At the r2SCAN level, Sc4HfP5 in Immm shows a reflectivity at 450 nm of 40 %, a reflectivity at 550 nm of 41 %, a reflectivity at 633 nm of 38 % and a reflectivity at 650 nm of 38 %.

According to r2SCAN+rVV10, Ca5Sb2Te2 in No. 64 has a Sb 5s PDOS per atom integrated over occupied states of 1.8, a mean energy of the filled antimony 5s states measured from the valence band edge of -8.93 eV, a Sb 5p PDOS per atom integrated over occupied states of 5.0, a mean energy of the filled antimony 5p states measured from the valence band edge of -1.99 eV, a Te 5s PDOS per atom integrated over occupied states of 1.9 and a mean energy of the filled tellurium 5s states measured from the valence band edge of -11.55 eV.

At the r2SCAN+rVV10 level, Rb3LaY2S6 in No. 12 shows a Bader partial charge averaged over Rb sites of 0.80 e, a Bader partial charge averaged over La sites of 1.92 e, a Bader partial charge averaged over Y sites of 2.04 e and a Bader partial charge averaged over S sites of -1.40 e.

At the r2SCAN+rVV10 level, BaAu2SnTe4 in No. 23 shows a Bader partial charge averaged over Ba sites of 1.47 e, a Bader partial charge averaged over Au sites of -0.25 e, a Bader partial charge averaged over Sn sites of 0.79 e and a Bader partial charge averaged over Te sites of -0.44 e.